With PBEsol, we obtain for Au incorporated on the Mg sublattice (Au(Mg)) (site 2 of 2) in trigonal Zn3Cd3Mg2O8 in P3m1 (25% Au) an a-axis length of 3.339 Å, a length of lattice vector c of 22.49 Å, an average distance from the impurity site to the 4 nearest atoms of 2.326 Å and a volumetric strain based on volume per atom of 1.381 %. With PBEsol, we obtain for Ga incorporated on the Sn sublattice (Ga(Sn)) (site 1 of 2) in orthorhombic Sn2HfSiO8 in Cmm2 (1 in 8) an a-axis length of 6.531 Å, a unit cell dimension b of 6.552 Å, a length of lattice vector c of 6.156 Å, an average distance from the impurity site to the 6 nearest atoms of 2.030 Å and a volumetric strain based on volume per atom of -0.914 %.